DFT results

* Cd2PaPuO8 in Cmmm: HSE06 calculated minimum direct energy gap 2.58 eV
* Ba2FeO4 in I4/mmm, No. 139: r²SCAN+U density of states at the Fermi level 0.085 per eV per atom
* PdBi2 in Fm-3m, No. 225: r²SCAN+rVV10 unscreened plasma frequency 5.44 eV, rms Fermi velocity ⟨v_F²⟩^(1/2) 9.04 ×10⁵ m/s, product of electrical resistivity ρ and carrier mean free path λ 15.9 ×10⁻¹⁶ Ω m²
* MgAu2In in Pmmn: r2SCAN D(EF) with spin-orbit interaction 0.27 per eV per atom
* BaGa2 in Imma: r2SCAN ρλ along the worst axis 77.9 ×10⁻¹⁶ Ω m²
* C12H15Cl3 in P-1: r²SCAN+rVV10 number of electrons in occupied 2p states per C atom 3.1, number of electrons in occupied 1s states per H atom 0.7, occupied H 1s band centre relative to the VBM -5.12 eV, number of electrons in occupied 3p states per Cl atom 5.2, occupied Cl 3p band centre relative to the VBM -2.55 eV
* TiTaTe4 in C2/m: r²SCAN+rVV10 ⟨q_Bader⟩(Ti) 1.45 e, ⟨q_Bader⟩(Ta) 1.37 e, ⟨q_Bader⟩(Te) -0.70 e
* CoMn3O8 in P6_3mc, No. 186: HSE06 calculated band gap 2.3 eV
* C5H9CdClN2S3 in P-1, No. 2: r²SCAN+rVV10 hole DOS effective mass 5.8 mₑ, NV (300 K) 3.5e+20 cm^-3, energy offset between the first and second valence bands 0.03 eV
* Ca12Cu5In in Immm, No. 71: r2SCAN Cu–Cu nearest-neighbor distance 2.43 Å, first-neighbor distance r(Ca–Cu) 2.98 Å, first-neighbor distance r(Ca–In) 3.48 Å
* SrIrP in P2_13, No. 198: r2SCAN interband imaginary permittivity ε″ at 0.5 eV 21, interband imaginary permittivity ε″ at 0.75 eV 18, interband imaginary permittivity ε″ at 1 eV 26, interband imaginary permittivity ε″ at 1.25 eV 25, interband imaginary permittivity ε″ at 1.5 eV 17, interband imaginary permittivity ε″ at 2 eV 13
* Ba6Co2ON6 in R-3, No. 148: r2SCAN N-site Vzz -1.60 ×10²¹ V/m², N quadrupolar asymmetry parameter ηQ 0.48, size of the N NMR quadrupolar coupling CQ 0.790 MHz, frequency of the uppermost N NQR line 0.688 MHz
* Ca2LaNi6Zn9 in P6/mmm, No. 191: r2SCAN absorption cross section per unit volume of a small sphere in water from 400 to 700 nm 20 μm²/μm³, absorption cross section per unit volume of a small sphere in water from 700 to 1350 nm 5.7 μm²/μm³
* C17H8F3N5 in P-1, No. 2: r²SCAN+rVV10 CBM effective mass 7.30 mₑ
* CoMnSeO6 in C2/c, No. 15: r²SCAN+U CBM effective mass 0.97 mₑ
* Ti3Rh6Al in P2_1/m, No. 11: r2SCAN average atomic basin volume of titanium from Bader analysis 9.2 Å^3, average atomic basin volume of rhodium from Bader analysis 18.2 Å^3, average atomic basin volume of aluminum from Bader analysis 5.4 Å^3